Calculated properties

1. Hf<sub>3</sub>TiS<sub>4</sub>Se<sub>4</sub> (space group Pm), atomically thin sheet, 1 ML: DFT (LDA) (remark: doubtful: the gap is so narrow that the bands may be inverted) electron effective mass 0.44 m_0
2. BeZnSn<sub>2</sub>As<sub>4</sub> (space group I-42m): PET-MAD-S 1.6 (machine-learned potential) c<sub>44</sub> 46.85 GPa, Poisson's ratio ν<sub>H</sub> in the Hill approximation 0.249, longitudinal sound velocity v<sub>l</sub> (polycrystalline) 4.532 km s⁻¹, aggregate shear-wave velocity V<sub>S</sub> 2.620 km s⁻¹, Debye temperature derived from elastic moduli 301.0 K